Calculated properties

| compound | space group | case | theory | remark | conduction-band effective mass [mₑ] |
|---|---|---|---|---|---|
| ordered Cd$_{0.8}$Zn$_{0.2}$S$_{0.8}$Se$_{0.2}$ | R3m | - | r2SCAN+D3(BJ) | - | 0.15 |
| Mg$_2$Al$_2$O$_5$ | Ima2 | - | hybrid DFT (HSE06) | - | 0.38 |
| ordered Zn$_{0.5}$Cd$_{0.5}$Cl$_2$ | P222$_1$ | - | DFT (PBEsol) | - | 0.47 |
| TiSn$_3$S$_7$Se | R3m | - | DFT (PBEsol) | - | 0.64 |
| InGaBP$_3$ | P3m1 | - | DFT (PBEsol) | doubtful: the gap is so narrow that the bands may be inverted | 0.14 |
| Pb2Sn4Se5Te | P3m1 | - | AK13 | - | 0.24 |
| ordered Ba$_{0.8}$Sr$_{0.2}$Te | R$\bar{3}$m | - | r2SCAN+D4 | - | 0.38 |
| Mg4TeO7 | R3 | - | DFT (r2SCAN) | doubtful | 1.89 |
| LiSrAs | P4/nmm | - | r2SCAN+SOC | doubtful | 0.25 |
| CdAl$_4$As$_4$S | R3m | - | hybrid DFT (HSE06) | - | 0.34 |
| CsBiS$_2$ | R3m | - | hybrid DFT (HSE06) | - | 0.25 |
| Na2SnTeO6 | R-3 | - | DFT (PBEsol) | - | 0.53 |
| rhombohedral NaSbF6 | R-3 | in the NaBiF6 lattice | DFT (r2SCAN) | - | 0.91 |
| ordered Mg$_{0.2}$Cd$_{0.8}$Se$_{0.4}$Te$_{0.6}$ | R3m | - | DFT (PBEsol) | - | 0.07 |
| NaAgCdGeSe$_4$ | I$\bar{4}$ | - | WC | - | 0.11 |
| Ba$_2$MgSeO$_6$ | Fm$\bar{3}$m | - | DFT (PBEsol) | - | 0.29 |
| CdHg2Zn2S5 | Imm2 | - | DFT (PBEsol) | - | 0.07 |
| CaO$_3$ | Aea2 | - | DFT (r2SCAN) | - | 1.41 |
| Ta3NbN4O4 | Cm | - | DFT (PBEsol) | doubtful | 0.91 |
| LiBa$_4$AgC$_2$O$_{10}$ | I$\bar{4}$2m | - | DFT (PBEsol) | - | 1.78 |
| ordered CsHgBrI$_{1.5}$Cl$_{0.5}$ | Pm | - | PBEsol+D3 | - | 0.45 |
| ordered K$_{0.5}$Na$_{0.5}$ZnP | P$\bar{3}$m1 | - | DFT (r2SCAN) | - | 0.18 |
| ordered Hg$_{0.125}$Zn$_{0.875}$S$_{0.5}$Se$_{0.5}$ | P3m1 | - | DFT (PBEsol) | - | 0.09 |
| Rb2PdH2 | I4/mmm | - | DFT-LDA | - | 0.29 |
| Al$_3$BP$_3$Sb | Amm2 | - | DFT (r2SCAN) | - | 0.37 |
| ordered BeSnP$_{1.5}$Sb$_{0.5}$ | C2 | - | DFT (r2SCAN) | - | 0.34 |
| PbSnS$_3$ | C2/m | - | AM05 | - | 0.32 |
| NaLiCdTiO4 | I-4 | - | r2SCAN+D3(BJ) | - | 0.65 |
| LuIn$_2$Ga$_2$N$_5$ | Imm2 | - | BEEF-vdW | - | 0.10 |
| Ag$_3$AsS$_2$Te$_2$ | C2 | - | DFT (r2SCAN) | - | 0.20 |
| BeHgGe$_2$P$_4$ | I$\bar{4}$ | - | DFT (r2SCAN) | doubtful | 0.28 |
| Na$_2$GaF$_5$ | P4/mmm | - | PBEsol+D3(BJ) | - | 0.58 |